DFT results

formula, system, theory, remark, "Eth (thermochemical, 0 K) [eV]"
the gas-phase dissociative electron attachment e⁻ + GeCl3(NC4H8) → GeCl2(NC4H8) + Cl⁻, ligand: pyrrolidino, ωB97M-V//ωB97X-D3(BJ), not checked against measurements, 0.24
gas-phase ion-pair formation e⁻ + TeH(vinyl) → TeH⁻ + C2H3⁺ + e⁻, -, PBE0-D3(BJ)//ωB97X-D3(BJ), not checked against measurements, 9.29
gas-phase dissociative ionization e⁻ + SnCl2(OtBu) → SnCl(OtBu) + Cl⁺ + 2 e⁻, -, r²SCAN-D4//ωB97X-D3(BJ), not checked against measurements, 15.09
"dissociative electron ionisation of an isolated PF2Cl molecule into PFCl⁺, atomic fluorine and 2 outgoing electrons", -, ωB97M-V//ωB97X-D3(BJ), not checked against measurements, 13.94
gas-phase dissociative ionization e⁻ + tBu-amd → (CH3)2CNC(CH3)NC(CH3)3 + CH3⁺ + 2 e⁻, "parent molecule: the neutral radical of the N,N'-di-tert-butylacetamidinato ligand", ωB97M-V//ωB97X-D3(BJ), not checked against measurements, 10.45
the gas-phase dissociative ionization e⁻ + IrCp(CO)(py) → IrCp(CO)⁺ + pyridine + 2 e⁻, py: pyridine, B2GP-PLYP-D3(BJ)//ωB97X-D3(BJ), not checked against measurements, 9.02
the gas-phase dissociative electron attachment e⁻ + SiMe(NH2) → Si(NH2) + CH3⁻, -, r²SCAN-D4//ωB97X-D3(BJ), not checked against measurements, 2.98
the gas-phase dissociative electron attachment e⁻ + tBu-dad → (CH3)3CNCHCHNC(CH2)(CH3)2 + H⁻, "parent molecule: 1,4-di-tert-butyl-1,4-diazabutadiene", r²SCAN-D4//ωB97X-D3(BJ), not checked against measurements, 3.43
the gas-phase dissociative ionization e⁻ + Fe(CO)2(NO) → Fe(CO)2⁺ + NO + 2 e⁻, -, PBE0-D3(BJ)//ωB97X-D3(BJ), not checked against measurements, 8.63
gas-phase dissociative ionization e⁻ + PdCp(NH2) → PdCp⁺ + NH2 + 2 e⁻, -, r²SCAN-D4//ωB97X-D3(BJ), not checked against measurements, 9.19
Co(CO)4⁺ + Co(CO)4⁻ channel in electron-impact dissociation of gas-phase Co2(CO)8, -, ωB97M-V//ωB97X-D3(BJ), not checked against measurements; a ground state's spin is unsure, 5.32
gas-phase dissociative electron attachment e⁻ + WO(NMe2) → WO⁻ + NMe2, -, CCSD(T)//ωB97X-D3(BJ), not checked against measurements, 2.51
the gas-phase dissociative ionization e⁻ + InMeCl → InMe + Cl⁺ + 2 e⁻, -, r²SCAN-D4//ωB97X-D3(BJ), not checked against measurements, 16.01
gas-phase ion-pair formation e⁻ + ReO(NMe2) → ReO⁻ + NMe2⁺ + e⁻, -, B2GP-PLYP-D3(BJ)//ωB97X-D3(BJ), "not checked against measurements; a ground state's spin is unsure; the ion is taken intact, though it has a lower isomer", 11.44
gas-phase dissociative ionization e⁻ + MgH(iPr) → Mg(iPr)⁺ + H + 2 e⁻, -, PBE0-D3(BJ)//ωB97X-D3(BJ), not checked against measurements, 9.04
the gas-phase ion-pair formation e⁻ + RuH2(CO)3 → RuH(CO)3⁺ + H⁻ + e⁻, -, B2GP-PLYP-D3(BJ)//ωB97X-D3(BJ), not checked against measurements, 9.72